{"compound": "CdZnGa4O8 (cadmium zinc gallium oxide)", "space_group": "R3m", "method": "r2SCAN", "remark": "without LO-TO splitting", "highest Γ-point phonon frequency [cm⁻¹]": 776}